Calculated properties

| crystal | system | method | volume per cation [Å³] | half the trace of the in-plane stress tensor (tensile positive) [GPa] |
|---|---|---|---|---|
| tetragonal (P42/nmc) ZrO2 with N on 3.12% of the anion sites and compensating vacancies on 1.56% of the O sites | clamped to the polar phase's (111) plane at -2% biaxial strain, in its own lowest orientation, Zr32O61N2 cell | r²SCAN+rVV10 | 33.33 | -2.9 |